Calculations on BiFe3O6 (space group Pc) with r2SCAN+U yield a ρ_calc of 7.01 g/cc and an E_compound − E_competing phases of 33 meV atom⁻¹.

With r²SCAN, we obtain for the iron beryllium silicide FeBeSi (space group Pnma) a ρ_calc of 5.36 g/cc, an E_compound − E_competing phases of 28 meV atom⁻¹ and an energy of cohesion of 4.62 eV/atom. In the lab, FeBeSi (Γ) shows a density of 5.13 g/cm³.

With r2SCAN+rVV10, we obtain for the bismuth indium telluride Bi2InTe3 (space group R-3m) a ρ_calc of 7.17 g/cc, an E_compound − E_competing phases of 10 meV atom⁻¹, an energy of cohesion of 2.83 eV/atom and a DOS at the Fermi level of 0.03 per eV per atom.

Calculations on Si2Sb2Te (space group P-3) with r2SCAN+rVV10 yield a ρ_calc of 4.90 g/cc, an E_compound − E_competing phases of 87 meV atom⁻¹, an energy of cohesion of 3.50 eV/atom and a DOS at the Fermi level of 0.15 per eV per atom.

Calculations on Nb3C2N (space group P63/mmc) with r²SCAN yield a ρ_calc of 7.82 g/cc, an E_compound − E_competing phases of 72 meV atom⁻¹, an energy of cohesion of 7.36 eV/atom and a DOS at the Fermi level of 0.41 per eV per atom.

Calculations on ordered In0.5Ga1.5S3 (space group C2/m) with r2SCAN+rVV10 yield a ρ_calc of 3.98 g/cc, an E_compound − E_competing phases of 29 meV atom⁻¹ and an energy of cohesion of 3.80 eV/atom.

With r2SCAN+U, we obtain for the indium titanium oxide InTiO3 (space group P63/mcm) a ρ_calc of 4.48 g/cc and an E_compound − E_competing phases of 19 meV atom⁻¹.

With r2SCAN+rVV10, we obtain for Sn2SiO4 (space group P-1) a ρ_calc of 5.02 g/cc, an E_compound − E_competing phases of 36 meV atom⁻¹ and an energy of cohesion of 5.42 eV/atom.

With r²SCAN, we obtain for V8Mn12C5 (space group Pmmm) a ρ_calc of 6.10 g/cc, an E_compound − E_competing phases of 83 meV atom⁻¹, an energy of cohesion of 4.81 eV/atom and a DOS at the Fermi level of 0.49 per eV per atom.

With r²SCAN, we obtain for the aluminum oxide Al4O5 (space group P21) a ρ_calc of 3.55 g/cc, an E_compound − E_competing phases of 97 meV atom⁻¹ and an energy of cohesion of 6.14 eV/atom.

Calculations on Li3ScNi2 intermetallic (space group P4/mmm) with r²SCAN yield a ρ_calc of 3.30 g/cc, an E_compound − E_competing phases of 156 meV atom⁻¹, an energy of cohesion of 3.10 eV/atom and a DOS at the Fermi level of 0.46 per eV per atom.

Calculations on Ti2Ta4VCr11 intermetallic (space group P-3m1) with r²SCAN yield a ρ_calc of 9.78 g/cc, an E_compound − E_competing phases of 41 meV atom⁻¹, an energy of cohesion of 4.66 eV/atom and a DOS at the Fermi level of 0.55 per eV per atom.

Calculations on the molybdenum oxide Mo5O12 (space group Ia-3d) with r2SCAN+U yield a ρ_calc of 3.91 g/cc.

With r2SCAN+rVV10, we obtain for Co2Au2Se5 (space group P2/m) a ρ_calc of 7.93 g/cc, an E_compound − E_competing phases of 68 meV atom⁻¹, an energy of cohesion of 3.65 eV/atom and a DOS at the Fermi level of 0.39 per eV per atom.

With r²SCAN, we obtain for the platinum gold iridium oxide Pt2Au2IrO5 (space group C2/m) a ρ_calc of 12.89 g/cc, an E_compound − E_competing phases of 305 meV atom⁻¹, an energy of cohesion of 4.23 eV/atom and a DOS at the Fermi level of 0.18 per eV per atom.

Calculations on ScHg2Sn intermetallic (space group Cmcm) with r2SCAN+rVV10 yield a ρ_calc of 10.74 g/cc, an E_compound − E_competing phases of 68 meV atom⁻¹, an energy of cohesion of 2.59 eV/atom and a DOS at the Fermi level of 0.39 per eV per atom.

With r²SCAN, we obtain for the molybdenum carbide Mo7C2 (space group Cmc21) a ρ_calc of 9.44 g/cc, an E_compound − E_competing phases of 87 meV atom⁻¹, an energy of cohesion of 6.07 eV/atom and a DOS at the Fermi level of 0.48 per eV per atom.

With r²SCAN, we obtain for the barium molybdenum sulfide Ba3MoS6 (space group P1) a ρ_calc of 3.93 g/cc, an E_compound − E_competing phases of 60 meV atom⁻¹ and an energy of cohesion of 4.65 eV/atom.

With r²SCAN, we obtain for the sodium lanthanum ruthenium oxide NaLa2RuO6 (space group P21/c) a ρ_calc of 6.20 g/cc, an E_compound − E_competing phases of -39 meV atom⁻¹ and an energy of cohesion of 5.87 eV/atom.

With r²SCAN, we obtain for Sr2Ge2Si (space group C2/m) a ρ_calc of 4.13 g/cc, an E_compound − E_competing phases of -15 meV atom⁻¹, an energy of cohesion of 3.81 eV/atom and a DOS at the Fermi level of 0.14 per eV per atom.

Calculations on FeBrCl2 (space group C2/c) with r2SCAN+U+rVV10 yield a ρ_calc of 3.23 g/cc and an E_compound − E_competing phases of 69 meV atom⁻¹.

With r²SCAN, we obtain for HfRuPo (space group F-43m) a ρ_calc of 12.39 g/cc, an E_compound − E_competing phases of 216 meV atom⁻¹, an energy of cohesion of 5.35 eV/atom and a DOS at the Fermi level of 0.05 per eV per atom.

Calculations on the magnesium aluminum selenide MgAl2Se4 (space group I-4) with r2SCAN+rVV10 yield a ρ_calc of 3.72 g/cc, an E_compound − E_competing phases of -20 meV atom⁻¹ and an energy of cohesion of 4.02 eV/atom.

Calculations on Fe5Pd (space group P4/mmm) with r²SCAN yield a ρ_calc of 8.57 g/cc, an E_compound − E_competing phases of 6 meV atom⁻¹, an energy of cohesion of 4.61 eV/atom and a DOS at the Fermi level of 0.58 per eV per atom.

Calculations on CuSnP (space group P-3m1) with r2SCAN+rVV10 yield a ρ_calc of 6.35 g/cc, an E_compound − E_competing phases of 69 meV atom⁻¹, an energy of cohesion of 3.74 eV/atom and a DOS at the Fermi level of 0.39 per eV per atom.

With r²SCAN, we obtain for the niobium molybdenum carbide Nb3Mo2C (space group C2/m) a ρ_calc of 8.76 g/cc, an E_compound − E_competing phases of 39 meV atom⁻¹, an energy of cohesion of 6.68 eV/atom and a DOS at the Fermi level of 0.40 per eV per atom.

With r²SCAN, we obtain for Li4O(O2) (space group Fddd) a ρ_calc of 2.17 g/cc, an E_compound − E_competing phases of 55 meV atom⁻¹ and an energy of cohesion of 3.79 eV/atom.

Calculations on the hafnium tungsten nitride Hf3WN6 (space group P1) (no spin) with r²SCAN yield a ρ_calc of 10.82 g/cc and an energy of cohesion of 7.05 eV/atom.

With r2SCAN+rVV10, we obtain for ScMn2Si2 (space group I4/mmm) a ρ_calc of 4.80 g/cc, an E_compound − E_competing phases of -11 meV atom⁻¹, an energy of cohesion of 4.75 eV/atom and a DOS at the Fermi level of 0.39 per eV per atom.

Calculations on K2NiC25N(PF6)F4 (space group P1) with r2SCAN+rVV10 yield a ρ_calc of 2.16 g/cc, an E_compound − E_competing phases of 96 meV atom⁻¹ and an energy of cohesion of 6.33 eV/atom.

With r2SCAN+rVV10, we obtain for vivianite-type Mg3(PO4)2·8H2O a ρ_calc of 2.33 g/cc, an E_compound − E_competing phases of -7 meV atom⁻¹ and an energy of cohesion of 4.31 eV/atom. Experimentally, it has a density of 2.195 g/cm³ (bobierrite).

Calculations on the scandium hafnium silicide ScHfSi (space group Fmmm) with r²SCAN yield a ρ_calc of 7.24 g/cc, an E_compound − E_competing phases of 113 meV atom⁻¹, an energy of cohesion of 5.66 eV/atom and a DOS at the Fermi level of 1.16 per eV per atom.